Simulation summary

We ran HSE06 on Ba2LaBiO6 (space group C2/m) and found that its computed E_g^dir is 3.89 eV, its mass density is 7.07 g/cm^3 and its energy relative to the most stable decomposition products is -55 meV per atom. When it is measured, the optical gap is 1.77 eV (monoclinic double perovskite, powder, diffuse reflectance).
When ScOF (scandium oxyfluoride) (space group R-3m, no. 166) is calculated with HSE06, the computed E_g^dir is 6.32 eV.
When Rb2SiO3 (space group Cmcm) is calculated with HSE06, the computed E_g^dir is 5.27 eV.
When BiSbS3 (space group P21/m, no. 11) is calculated with HSE06, the computed E_g^dir is 1.84 eV.